DFT results

Crystal, Case, Theory, Remark, Transition level below conduction band (0/-1) [eV], Transition level above valence band (0/-1) [eV]
interstitial O in amorphous InGaZnO4 of low density (5.24 g/cm³), "at a site where it rests at charge 0 as a peroxide ion, with O bonded to Zn at 2.11 Å, In at 2.21 Å, and O bonded to Ga at 1.90 Å, In at 2.25 Å", HSE06 (relaxed in HSE06), "a learned potential made the glass; not checked against measurements, and a related check on crystals missed; one site in one model", 0.82, 1.57